Computed values

Experiment gives undoped KNiF3 (cubic perovskite, Pm-3m) a band gap of 6.2 eV (approximate value). According to hybrid DFT (HSE06), Tl substituting for K in perovskite KNiF3 [Pm-3m] (1 in 6) has a calculated largest energy gap near the Fermi level of 5.029 eV, a calculated gap between the highest occupied and lowest unoccupied levels of 5.029 eV, a net μ_spin per cell of 0.000 Bohr magnetons and a maximum local spin moment of 1.764 Bohr magnetons.